DFT results

O3-NaScO<sub>2</sub>, neutral vacancy on the Sc sublattice (V<sub>Sc</sub>), simulation box of 28 atoms | mBJ | total spin moment per cell 3 Bohr magnetons | highest spin moment of any atom 0.506 Bohr magnetons
BiSc<sub>2</sub>SbTe<sub>6</sub>, free-standing 2D crystal | DFT-r2SCAN (remark: doubtful) | electron affinity (EA) 4.30 eV
Zn3GaBN4 (Cc) | PBE+D3(BJ) | atomic volume 12.3 A^3/atom
PtNiSi<sub>2</sub> (Pmc2<sub>1</sub>, orthorhombic), (010) face, 5.8-Å-thick slab | DFT-PBEsol | work function Φ 4.79 eV
Au<sub>2</sub>P<sub>3</sub> (C2/m, monoclinic), substitutional Te impurity at the P site (Te<sub>P</sub>) (4-fold site), 16.7% Te-doped | DFT-PBEsol | a-axis length 5.920 Å | lattice parameter b 15.13 Å | c 4.940 Å | doped-site bond distance d<sub>avg</sub>, averaged over the 4 nearest neighbours 2.755 Å | change in cell volume per atom 9.244 %
CdHgSeTe (P3m1), (11-20) surface, 6.8 Å film | HSEsol | electron affinity (EA) 3.93 eV
ordered Rb<sub>0.5</sub>Na<sub>0.5</sub>LiO (Pmn2<sub>1</sub>, orthorhombic) | DFT-PBEsol | hole eff. mass (directional harmonic avg.) 1.804 m₀ | shear modulus (VRH average) 15.91 GPa | Hill-averaged Young's modulus 39.64 GPa | max. Γ phonon freq. (computed cell) 726.0 1/cm | Poisson's ratio (Voigt–Reuss–Hill average) 0.245 | isotropic aggregate V<sub>P</sub> 4.164 km s⁻¹
PdNiGe2 (Pmc21) | MACE-MPA-0 (machine-learned potential) | atomic volume 15.1 A^3/atom
ScSb<sub>3</sub>Se<sub>2</sub>Te<sub>4</sub> (Cm, monoclinic), neutral antisite Te on the Sb sublattice (Te<sub>Sb</sub>) (site 2 of 3), simulation box of 30 atoms | DFT (LDA) (remark: doubtful) | total spin moment per cell 0.000 Bohr magnetons | highest spin moment of any atom 0.000 Bohr magnetons
ordered Hf<sub>0.25</sub>Zr<sub>0.75</sub>N (P-6m2, hexagonal) | DFT-PBEsol | a-axis length 3.154 Å | c 10.85 Å | mass density 9.031 g/cm3 | mean nearest-neighbour (NN) spacing 2.266 Å | smallest interatomic separation 2.256 Å
Ta (Im-3m), (001) surface, 11.5 Å film | EAM (force field) | E<sub>surf</sub> 2.28 J m⁻²; vs measured: Ta (Im-3m): mean surface energy 2.5 J/m² (at the melting point)
SnSi5Ge10 (Imm2) | DFT-PBEsol (remark: doubtful: it includes the strain energy of another functional's geometry) | ΔE<sub>f</sub> 0.05 eV/atom
BaPbHfSnO<sub>6</sub> (I-4, tetragonal) | DFT-PBE | CBM effective mass 0.41 m₀
WZ aluminium arsenide, (11-20) face, 10.0-Å-thick slab | DFT-PBE (remark: doubtful: it includes the strain energy of another functional's geometry) | E<sub>surf</sub> 0.65 J m⁻²
BaTiO3 (Amm2), under +1% of biaxial strain in the (001) plane | DFT-PBE | calculated largest gap near E<sub>F</sub> 2.091 eV | calculated E<sub>LUMO</sub> − E<sub>HOMO</sub> 2.091 eV; vs measured: unstrained BaTiO3 (P4mm): band gap 3.05 eV (ceramic, 298 K)
molybdenum(IV) selenide, free-standing 2D crystal | DFT-PBE | electron affinity (EA) 3.87 eV